Task: estimate the DFT (r2SCAN) result for CoPd4Ag [P4/mmm].
Answer: average Bader volume per Co atom 10.7 Å3, average Bader volume per Pd atom 15.6 Å3 and average Bader volume per Ag atom 15.3 Å3

Task: estimate the DFT (r2SCAN) result for ScHf2Ni3 [P4/mmm].
Answer: DOS at the Fermi level (SOC included) 0.62 per eV per atom and E_coh (SOC) 5.39 eV per atom

Q: What does r²SCAN with spin–orbit coupling give for Li2PbThS4 [P2/m]?
A: The valence-band spin splitting Δv is 0.00 meV, the α (VB spin splitting) is 0.00 eV Å, the conduction band spin-splitting energy is 0.00 meV and the linear spin-splitting coefficient of the conduction band is 0.00 eV Å.

Task: estimate the r²SCAN+U result for Zn3Ni2Mn4O12 [C2/c].
Answer: b-axis hole effective mass 3.7 mₑ and hole mass along the a-axis 5.3 mₑ